| Formula | Symmetry | System | Method | Result |
|---|---|---|---|---|
| tetragonal potassium tetrafluoropalladate(II) | P4/mmm | chlorine at the fluorine position, site fraction 1/16 | DFT-PBEsol | substitution energy E_sub 1.48 eV |
| UFe2B6 | Immm | Ni substituting for Fe, 16.7% Ni | DFT-PBEsol | a 3.089 angstrom; b 6.046 angstrom; cell length c 8.175 angstrom; average bond length at the dopant site (10 nearest neighbors) 2.148 angstrom; ΔV/V (per-atom volumes) 0.328 % |
| C14 Co2Ta | P6_3/mmc | scandium at the tantalum position, site fraction 1/12 | r2SCAN+rVV10 | density of states N(E) averaged over approximately EF ± 0.4 eV 1.173 states/eV per atom; spin polarization around the Fermi energy -16.57 %; total magnetization of the cell 36.03 Bohr magnetons; largest local magnetic moment (spin contribution) 1.673 Bohr magnetons |
| trigonal NbZr2Hf2S10 | P3m1 | - | DFT (r2SCAN) | density of states N(E) averaged over approximately EF ± 0.4 eV 0.202 states/eV per atom |